formula & symmetry & case & functional & remark & result \\
\hline
the reaction Nb(CH3)3Cl2* + SiCl3* → Nb(CH3)3Cl* + SiCl4* on Si-terminated NbSi2(10-12) & - & - & harmonic transition-state theory on rev-vdW-DF2 & this method missed its lab check on barriers; the surface itself rearranges; only an estimate, as no saddle converged & lg(kf/s⁻¹) at 200 °C, site-normalised, unit coverages -2.4; lg(kf/s⁻¹) at 300 °C, site-normalised, unit coverages 0.4; lg(kf/s⁻¹) at 400 °C, site-normalised, unit coverages 2.4; base-10 logarithm of the per-site reverse rate constant in s⁻¹ at 300 °C and unit coverages 3.9 \\
missing oxygen atom in amorphous In-Ga oxide with an In-to-Ga atomic ratio of 1:5 & - & number of atoms: 180, sample index: 1 & HSE06 (relaxed in HSE06) & a learned potential made the glass; not checked against measurements; the RPA puts such levels lower in energy & thermodynamic (+2/0) level measured downwards from the conduction band minimum, with the site optimized separately for each charge state -0.01 eV \\
MgO & Fm-3m & interstitial Al, charge +3, no free-carrier scattering, 1e20 defects/cm³ & HSE06 (partly with r²SCAN force constants) + T-matrix and Boltzmann transport & the same calculation in r2SCAN missed its lab check on dopants that give free carriers; the defect's scattering is probably a little low & LTC at 300 K with the defect modelled as massless and altering only the interatomic force constants 31.8 W/m·K \\
CCN* dissociation into CN* and C* on the Al/Ir-terminated IrAl(110) surface & - & - & rev-vdW-DF2 & this method missed its lab check; the surface itself rearranges & barrier height from the adsorbed reactant to the transition state 1.31 eV \\
clean α-Al₂O₃(0001) surface & - & C atom (in C6H16NSi; bonded to H, 2 C and N; one of 2 alike) of reacted SiH3(NiPr2) (split into C6H16NSi (on Al and O) and H (on Al)), surface coverage 0.73 nm⁻² & HSE06 ΔSCF on r²SCAN+rVV10 geometries & its lab check passed, but had no case like this; other products may be lower & C 1s core-level binding energy (CLBE, from the surface's pre-adsorption vacuum level, aligned to one measured peak) 291.41 eV \\
IrI₃ & Fddd, No. 70 & - & rev-vdW-DF2 & not checked against measurements & enthalpy of formation (from solid Ir and I₂ gas) -0.42 eV atom⁻¹ \\
gas-phase dissociation HfCl4(OMe2)⁺ → HfCl4⁺ + Me2O & - & - & ωB97M-V//ωB97X-D3(BJ) & not checked against measurements & dissociation energy (T = 0 K) 2.37 eV \\
tetragonal (P42/nmc) HfO2 with Ce on 9.38% of the cation sites & - & stress-free, one quasi-random Hf29Ce3O64 cell & r²SCAN+rVV10 & this method missed its lab check; functionals disagree widely & direction-averaged clamped-strain static permittivity 63.7; lowest principal clamped static permittivity ε^S 19.5; second-largest principal static permittivity at constant strain 79.3; largest principal static εr at constant strain 92.3 \\
polar o-Hf₀.₅Zr₀.₅O₂ with 12.5% of the cations replaced by Lu and 3.12% of the O sites left vacant as compensation & - & zero stress, one Hf₁₄Zr₁₄Lu₄O₆₂ SQS supercell, coherent switching path through the t-phase & HSE06 on r²SCAN+rVV10 geometries & - & computed band gap (at the transition state) 5.40 eV \\
Si(100)-(2×1), with one Br on each dimer atom & - & recoil ejection of Br from the surface, kick along the outward normal to the Br atom, which has 1 Br-Si bond to the surface and is outermost, 1.18 nm² cell at 0 K & PBEsol on r²SCAN geometries & the same calculation in r2SCAN missed its lab check on differences between elements' cohesive energies & frozen-geometry removal energy E_rem of neutral Br 3.74 eV \\
amorphous mixed oxide of indium, gallium and zinc in the atomic proportions 2:1:1 & - & O atom (bonded to 1 In, 1 Ga and 1 Zn; 3.07 Å from the defect) at an O vacancy holding one H (charge +1; as H on metal; the missing O was bonded to 1 In and 2 Ga; nearest metals Ga at 1.8 Å, In at 2.0 Å, Ga at 2.7 Å, Zn at 3.2 Å and In at 3.3 Å) & HSE06 on r²SCAN geometries & such values missed their lab check; a learned potential made the glass & ¹⁷O quadrupole coupling C_Q (eQV_zz/h) 5.71 MHz \\
gas-phase reaction AsMe3 → AsMe2 + Me & - & - & ωB97M-V//PBE0-D3(BJ) & - & DH_298 (bond dissociation enthalpy) 271.2 kJ mol⁻¹; reaction Gibbs free energy at 298 K and 1 bar 221 kJ mol⁻¹; reaction Gibbs free energy at 500 K and 1 bar 187 kJ mol⁻¹; reaction Gibbs free energy at 700 K and 1 bar 153 kJ mol⁻¹ \\